ZrRu2Si2 in I4/mmm | vdW-DF (remark: doubtful: it includes the strain energy of another functional's geometry) | energy of formation: -0.62 eV/atom
TaPt$_2$Ni in I4/mmm, no. 139 | PBEsol | energy of formation: -0.68 eV/atom
Ni$_4$Si in Cmmm, no. 65 | PBEsol | energy of formation: -0.22 eV/atom
ordered PtGeTe$_{0.5}$Se$_{0.5}$ in P2$_1$, no. 4, 2:2 superlattice | PET-MAD-S 1.6 (machine-learned potential) | energy of formation: -0.54 eV/atom
TaVNi$_6$ in Pmm2, no. 25, 1:1 superlattice | r2SCAN | energy of formation: -0.26 eV/atom
NbTe$_2$ in P$\bar{6}$m2, no. 187 | rev-vdW-DF2 (remark: doubtful: it includes the strain energy of another functional's geometry) | energy of formation: -0.40 eV/atom
AgInSe$_2$ in Pmn2$_1$, no. 31 | LAK (remark: doubtful: it includes the strain energy of another functional's geometry) | energy of formation: -0.53 eV/atom; vs experimental value: AgInSe2 (I-42d): formation enthalpy = -241.8 kJ/mol
L12 TaRh$_3$ in Pm$\bar{3}$m, no. 221 | AM05 (remark: doubtful: it includes the strain energy of another functional's geometry) | energy of formation: -0.61 eV/atom
LaCoGe$_2$Si in I4mm, no. 107 | r2SCAN | energy of formation: -0.58 eV/atom
Co2Ag in I4/mmm | OFR2 (remark: doubtful: it includes the strain energy of another functional's geometry) | energy of formation: 0.28 eV/atom
ordered BaMg$_{0.75}$Cd$_{0.25}$ in Im$\bar{3}$m, no. 229 | mBEEF (remark: doubtful: it includes the strain energy of another functional's geometry) | energy of formation: -0.13 eV/atom
WC-type TaC in P$\bar{6}$m2, no. 187 | optB88-vdW (remark: doubtful: it includes the strain energy of another functional's geometry) | energy of formation: -0.33 eV/atom; vs experimental value: TaC (Fm-3m): formation enthalpy = -34.3 kcal/mol (298 K)
Ti$_3$Pt in Pm$\bar{3}$n, no. 223 | TPSS (remark: doubtful: it includes the strain energy of another functional's geometry) | energy of formation: -0.64 eV/atom
K$_6$OS$_2$ in P$\bar{3}$m1, no. 164 | optB88-vdW (remark: doubtful: it includes the strain energy of another functional's geometry) | energy of formation: -1.38 eV/atom
Hf$_2$AuAl in I4/mmm, no. 139 | PET-OMat-S (machine-learned potential) | energy of formation: -0.39 eV/atom
CaAsH in R3m, no. 160 | PBEsol+D3(BJ) | energy of formation: -0.81 eV/atom
V$_3$Mo$_3$Si$_2$ in R32, no. 155, 1:1 superlattice | PBEsol | energy of formation: -0.54 eV/atom
A15 Cr$_3$Si | r2SCAN | energy of formation: -0.15 eV/atom; vs experimental value: formation enthalpy = -30 kcal/mol (298 K)
MoO2 in R3m | RPA@r²SCAN | energy of formation: -1.88 eV/atom; vs experimental value: MoO2 (monoclinic, P21/c): formation enthalpy = -587.3 kJ/mol (298 K)
LaYMgAl in P4mm, no. 99 | revTPSS (remark: doubtful: it includes the strain energy of another functional's geometry) | energy of formation: -0.26 eV/atom
HgCdS2 in Cm | HSE06 | energy of formation: -0.48 eV/atom
Nb$_6$GeSb in Pm$\bar{3}$, no. 200, 1:1 superlattice | MS-B86bl | energy of formation: -0.34 eV/atom
NiCo3Al2 in P4/mmm | PET-OMat-S (machine-learned potential) | energy of formation: -0.32 eV/atom
Fe6RuIr in P-3m1, 2 + 2 superlattice | r2SCAN (remark: doubtful: a missing or small moment may come from starting with too little spin, or none) | energy of formation: 0.47 eV/atom